## Ti3Ru2Ga (P4/mmm)
HSE06 results
remark: without LO-TO splitting
highest phonon wavenumber at q = 0 (without LO–TO splitting): 341 cm⁻¹

## PdPtS2 (I4_122, no. 98)
mBJ results
reciprocal of the direction-averaged inverse hole effective mass: 0.710 m_0

## SiTi3 (Pm-3n, no. 223)
PBEsol results
lowest ω_opt(Γ) (< 0 if imaginary): 165.8 cm⁻¹

## AgSbSr (P6_3/mmc, no. 194)
PBEsol+D3(BJ) results
theoretical band gap: 0.00 eV

## CrB-type NbB (Cmcm)
PET-OMat-S (machine-learned potential) results
formation energy from the elements: -0.76 eV per atom

## In5N4P (R3m, no. 160), external pressure of 10 GPa
HSE06 results
theoretical band gap: 0.00 eV

## α-Ga2O3 (R-3c, no. 167), +4.5% uniaxial deformation along [1-100]
HSE06 results
theoretical direct gap Eg,dir: 4.492 eV
experiment: unstrained Ga2O3 (corundum, R-3c): smallest direct gap 5.32 eV

## MgLa2Al (P4/mmm)
r2SCAN+rVV10 results
D(E) averaged from about 0.2 eV below to about 0.2 eV above EF: 0.826 states/eV per atom
mean carrier speed at the Fermi energy: 2.636 10⁵ m/s
isotropically averaged Drude plasma energy: 2.830 eV
ħω_p,ab: 2.512 eV
Drude ħω_p (c-axis component): 3.379 eV
product of resistivity and electron mean free path, averaged over directions: 21.07 10⁻¹⁶ Ω m²

## Ag2AsLiSe4 (I-4, no. 82)
HSEsol results
V/N: 24.4 Å³/atom

## HfS3Se5Sn3 (P3m1, no. 156)
r2SCAN+D3(BJ) results
V/N: 24.8 Å³/atom

## BaO3Zn2 (Immm, no. 71)
LDA results
formation energy from the elements: -2.15 eV per atom

## SnGe (R-3m), +2% biaxial strain in the (0001) plane
LDA results
D(E) averaged from about 0.2 eV below to about 0.2 eV above EF: 0.192 states/eV per atom
mean carrier speed at the Fermi energy: 5.027 10⁵ m/s